- amorphous InGaZnO₄ quenched at 270 K/ps, Zn atom (bonded to 4 O; 3.19 Å from the defect) at interstitial H (charge -1; as a hydroxyl; nearest metals Zn at 2.2 Å, Zn at 2.3 Å, In at 2.5 Å, In at 2.6 Å and In at 2.7 Å): HSE06 on r2SCAN geometries (remark: such values missed their lab check; a learned potential made the glass; metals trap two of the electrons, and in HSE06 such forms are almost never as stable as charge +1; includes a lasting rearrangement of the glass) quadrupole coupling C_Q of ⁶⁷Zn 36.2 MHz